Calculated properties

| Formula | Symmetry | System | Method | Remark | Result |
|---|---|---|---|---|---|
| CrCoP<sub>2</sub>(001) | P2<sub>1</sub>/m | 11.6 Å film | PBEsol+DMFT | - | largest local d moment surviving at long times in the paramagnet 0.740 μB; largest instantaneous d-shell moment m<sub>inst</sub> 2.078 μB; QP mass enhancement 1.498 |
| V<sub>2</sub>Nb<sub>2</sub>Sr<sub>5</sub>O<sub>15</sub> | P3m1 | - | HSE06 | - | ΔE<sub>f</sub> -2.93 eV/atom |
| Cu<sub>2</sub>Co(001) | P2/m | 12.3 Å film | PBEsol+DMFT | - | calculated VBM–CBM gap 0.00 eV |
| RhCr<sub>8</sub>(101) | I4/mmm | 10.8 Å film | HSE06 | - | workfunction 3.89 eV |
| nickel disilicide | I4/mmm | gold on the nickel site, under -0.75% of biaxial strain in the (001) plane, 25% Au | PBEsol | - | average DOS within approximately ±0.4 eV of the Fermi level 0.347 states/eV per atom |
| Sn<sub>8</sub>Pt<sub>7</sub>Ni | P-3m1 | - | r2SCAN | - | ΔE<sub>f</sub> -0.56 eV/atom |
| PbMn2Cl6 | P-31m | - | r2SCAN | - | mean atomic volume 25.7 Å³/atom |
| Pb2SnSeTe2 | P3m1 | - | optB86b-vdW | - | calculated lowest direct band-gap energy E<sub>dir</sub> 0.368 eV |
| Pb<sub>2</sub>Cd<sub>2</sub>Rb<sub>3</sub>Cs | Pm | - | HSE06 | - | mean atomic volume 45.4 Å³/atom |
| Sr<sub>2</sub>GeAsSb(100) | P-1 | 13.5 Å film | rVV10 | - | electron affinity (EA) 3.22 eV |
| ZnCu<sub>2</sub>Mg<sub>4</sub>(0001) | R-3m | 21.1 Å film | HSEsol | - | calculated VBM–CBM gap 0.00 eV |
| ZrAgCu<sub>2</sub>LiSe<sub>4</sub> | P-42m | - | LAK | doubtful: it includes the strain energy of another functional's geometry | alloy formation enthalpy from the P-43m parent compounds LiAg<sub>3</sub>ZrSe<sub>4</sub> and LiCu<sub>3</sub>ZrSe<sub>4</sub> -11.42 meV/atom |
| TiPd2 | I4/mmm | W substituting for Pd, 1 in 18 | HSE12 | - | average DOS within approximately ±0.4 eV of the Fermi level 0.415 states/eV per atom |
| Zn<sub>2</sub>BaSi<sub>2</sub>O<sub>7</sub> | Cmcm | antimony on the silicon site, 1 in 4 | mBJ | - | calculated occupied-unoccupied gap 1.891 eV |
| ThCr2Si2-type Fe<sub>2</sub>NpGe<sub>2</sub>(100) | - | 4.0 Å film | PBEsol | doubtful | average DOS within approximately ±0.2 eV of the Fermi level 1.015 states/eV per atom; degree of spin polarisation around E<sub>F</sub> 46.37 % |
| Ru<sub>2</sub>VMg | P4/mmm | neutral antisite magnesium on the vanadium sublattice, 32-atom cell, from the pure elements | r2SCAN | - | formation energy 2.16 eV |